{"compound": "stepped (0001) surface of 4H-SiC (bilayer step height), all other surface sites capped by H", "system": "reaction SiCl2(g) → SiCl2* (addition to dangling bonds; the Si atom bridges the two sites) at an atom of a step's edge and the lower terrace's nearest (bare C and bare Si), 2.62 nm² supercell", "method": "r²SCAN+rVV10", "Si-C bond length of the newly formed bond in the product [Å]": 1.93, "product-state bond length of the newly formed Si–Si bond [Å]": 2.58}